Calculated properties

Within r2SCAN+rVV10, the reaction O(surface) + 2 HF(g) → 2 F(surface) + H2O(g) on rearranged, initially bare m-HfO2(001) slab with O replaced at an areal density of 2.8 nm⁻² by 2 F per O (surface area of 1.05 nm² per cell) (remark: not checked against measurements) is found to have a mean reaction energy between zero coverage and this coverage of -2.89 eV and a coverage-averaged reaction energy, 0.9 nm⁻² → this coverage of -2.77 eV.
The reaction 1/2 F2(g) → F(surface) on initially bare Al(111), after adsorbing 7.3 F per nm² (0.83 nm² cell) was studied in rev-vdW-DF2//r2SCAN+rVV10 (remark: r2SCAN+rVV10 missed its lab check; a rebuilt layer, which a real surface needn't reach), where its mean reaction energy between zero coverage and this coverage equals -4.40 eV and its coverage-averaged reaction energy, 4.8 nm⁻² → this coverage equals -4.45 eV.